Computed values

Cl segregated to the Σ11 (332)[1-10] symmetric tilt GB in face-centred cubic Cu, segregant areal density 0.83 nm^-2 by r²SCAN (remark: this method missed its lab check) => segregation energy at the most favorable segregation site, referenced to the lowest-energy bulk Cu site (negative means segregation is favorable) -0.96 eV